Calculated properties

At the DFT-PBEsol level, the band of the bend of OH bonded to two Hf (the highest in wavenumber of 5 such; one mode per cell) at the reacting site before the step O-H* + O-HfCl3* → (O)2HfCl2* + HCl (earlier: HfCl4 binds at O-H and loses Cl as HCl) on hydroxylated m-HfO2(-111) with 2.3 terminal and 2.3 bridging OH groups per nm² (A_cell = 1.3 nm²) (remark: such values missed their lab check in r2SCAN+rVV10) shows a band position (harmonic approximation) of 1151 cm-1.
At the RPBE level, a pair made of P replacing S and the H interstitial in 2H-MoS2 [P6_3/mmc, No. 194] (2H polytype, at the measured lattice, charge 0, C3v symmetry, local vibrational mode: the 2nd highest of 2, a bend or wag of H across its bond to P, 2-fold degenerate) shows a harmonic wavenumber ν̃ of 561 cm-1.